Task: estimate the DFT-HSE06 result for Hf2AgCu (space group P4mm).
Answer: calculated band gap 0.0 eV

Q: What does DFT-r2SCAN give for TiSiC2 (space group P-4m2, no. 115) (+1% uniaxial strain along [001])?
A: The calculated smallest direct gap is 0.466 eV.